Simulation summary

When AgTlInAlF$_{6}$ (No. 216) is calculated with HSE06 (remark: doubtful: the cell and its end members may not have kept one structure), the mixing energy relative to AgTl$_{2}$AlF$_{6}$ and AgIn$_{2}$AlF$_{6}$ in the Fm-3m structure is -0.058 meV per atom.
When Y$_{2}$LaInO (No. 123) is calculated with r²SCAN+D3(BJ)-ATM, the density of states N(E) averaged over approximately E$_{F}$ ± 0.2 eV is 0.617 states/eV per atom.
We ran SG4 on IrRhPt$_{10}$ (No. 139) and found that its average volume per atom is 15 A^3/atom.
When In$_{2}$Ga$_{2}$Al$_{3}$As$_{7}$ (No. 160) is calculated with r²SCAN+D3(BJ), the average volume per atom is 24 A^3/atom.
When BaSrMo$_{2}$O$_{8}$ (No. 119) is calculated with PBEsol, the K$_{0}$ is 61 GPa.
We ran r2SCAN on ZrTaSnTe$_{6}$ (No. 156) (remark: doubtful: it includes the strain energy of another functional's geometry) and found that its enthalpy of formation is -0.5 eV/atom.
When Hg$_{2}$Zn$_{2}$Se$_{3}$Te (No. 115) is calculated with LDA, the average volume per atom is 26 A^3/atom.
When Ni$_{5}$Cu (No. 123) is calculated with BLYP, the average volume per atom is 12 A^3/atom.
When InAl$_{2}$N$_{3}$ (No. 164) (at 3 gigapascals) is calculated with r2SCAN, the volumetric change is -1.210 %.
When Be$_{2}$SSe (No. 122) (at 16 gigapascals) is calculated with r2SCAN (remark: without LO-TO splitting), the highest phonon wavenumber at q = 0 (without LO–TO splitting) is 731 cm^-1.
When AuAgZnIn (F-43m) is calculated with rMGGAC, the density of states N(E) averaged over approximately E$_{F}$ ± 0.2 eV is 0.186 states/eV per atom and the avg. Fermi velocity v$_{F}$ is 15.50 10⁵ m/s.
When BaRuTe (No. 187) is calculated with optB86b-vdW, the average volume per atom is 28 A^3/atom.